Calculated properties

Task: estimate the HSE06 hybrid DFT result for a nearest-neighbor Ca<sub>Hf</sub>–H<sub>i</sub> pair in m-HfO<sub>2</sub> (charge 0, spin 1/2, about C1 symmetry, nucleus: Hf with 7 O at 2.04 to 2.24 Å, 3.45 Å from the atom with the most spin, mean of 2 alike) (remark: this charge is never the stable one; the isotropic part lacks core polarization).
Answer: Hf-177 isotropic HFCC -7.94 MHz and ¹⁷⁷Hf dipolar HFC A<sub>dip</sub> (A∥ = A<sub>iso</sub> + 2A_dip) 0.40 MHz